Calculated properties

We ran DD-PBE0 on HSE06 geometries on Tc substituting for Zr in monoclinic ZrO2 (P2_1/c, monoclinic) (charge +2, spin 1/2, about C1 symmetry, nucleus: Zr with 7 O at 2.04 to 2.27 Å, 3.44 Å from the atom with the most spin) (remark: not checked against measurements) and found that its ⁹¹Zr quadrupole coupling constant CQ is -32.3 MHz.
We ran rev-vdW-DF2 on HMe-amd adsorbed on Al/Cu-terminated θ-CuAl2(101) (HMe-amd: N,N'-dimethylacetamidine) (remark: this method missed its lab check on binding energies) and found that its Gibbs free energy change on adsorption (harmonic) at 200 °C and 10 Pa is -0.11 eV, its Gibbs free energy change on adsorption (harmonic) at 300 °C and 10 Pa is 0.17 eV and its Gibbs free energy change on adsorption (harmonic) at 400 °C and 10 Pa is 0.44 eV.
When Hf on Al's site next to Si on Al's site in alpha-Al2O3 (R-3c) (charge -2) is calculated with r²SCAN (remark: such values missed their lab check, which had only other elements), the ΔEB(Al 2p) relative to the perfect crystal (initial state, mean of 3 atoms 3.2 Å from the defect centre) is -0.87 eV, the Al 2p binding energy shift relative to defect-free bulk in the initial-state approximation (single atom 3.7 Å from the defect centre) is -1.34 eV and the Al 2p binding energy shift relative to defect-free bulk in the initial-state approximation (single atom 5.9 Å from the defect centre) is -1.03 eV.
When the second intermediate in the aqueous cleavage of the Ge-N bond of GeF3-NHGe(OH)3 (a cluster model of the oxidised surface of a nitride of Ge) by acid hydrolysis with H3O⁺ (3 further explicit waters, etchant at 1 mol/L, associative path; at this point: adduct) is calculated with ωB97M-V/SMD//B3LYP-D4, the WBI of the Ge–N bond to the leaving group is 0.59, the charge of the central Ge in Knizia's intrinsic atomic orbital scheme is 1.89 e, the IAO charge on the leaving N is -0.89 e and the Ge–O Wiberg index for the newly created bond is 0.63.
When O at a substitutional site complexed with S at a substitutional site in cubic diamond (C) (charge +2, atom: C with 3 C at 1.51 to 1.54 Å and 1 O at 1.52 Å, 1.5 Å from the defect) is calculated with PBEsol ΔSCF on r2SCAN geometries (remark: such values missed their lab check; one k-point can split like atoms by about 0.3 eV), the C 1s core-electron binding energy shift (ΔCEBE) relative to the pristine lattice is 3.42 eV.
We ran transition-state theory on ωB97M-V//r2SCAN+rVV10 on the etch step (*Ge)2(*SiF)GeF + HF(g) → (*Ge)2GeF2 + *SiHF (HF breaking the Ge-Si dimer bond) on Si0.5Ge0.5(100) 2×1 with a single F bonded to each dimer atom (1.22 nm² cell) (remark: r2SCAN+rVV10 missed its lab check on barriers; one random arrangement of the alloy) and found that its log10 of the rate constant (s⁻¹) from the adsorbed state at 25 °C is -17.3, its log10 of the rate constant (s⁻¹) from the adsorbed state at 250 °C is -4.4 and its log10 of the rate constant (s⁻¹) from the adsorbed state at 600 °C is 2.5.
When a Hf atom (bonded to 6 O at 2.02 to 2.23 Å; 3.3 Å from the defect's centre; 0.6 Å into the amorphous HfO2 from the interface) at an O vacancy with added N (charge +5; 1.6 Å into the amorphous In2O3 from the interface) in a stack of a-HfO2/a-In2O3 stack is calculated with HSE06 ΔSCF (remark: atoms' shifts narrowly missed their lab check; one small model of the interface; includes a wider rearrangement of the stack; atoms move off their sites; the frozen core made Hf's shifts 21% too large in test molecules), the Hf 4f core-level shift (CLS) referenced to the same atom in the defect-free cell is 0.68 eV.
We ran LAK on r2SCAN geometries on a Zn atom (neighbours O at 1.86, 1.87, 2.11 and 2.42 Å; nearest metal Ga at 2.81 Å; 2.44 Å from the defect) at an O vacancy (charge +2; the missing O was bonded to 2 Ga and 1 Zn; nearest metals Ga at 1.8 Å, Zn at 2.4 Å, Ga at 2.5 Å, Ga at 3.2 Å and Ga at 3.5 Å) in amorphous Ga-Zn-O with Ga:Zn = 5:1 (remark: such values missed their lab check; a learned potential made the glass) and found that its zinc-67 quadrupolar coupling C_Q is -45.9 MHz and its electric-field-gradient (EFG) asymmetry η is 0.87.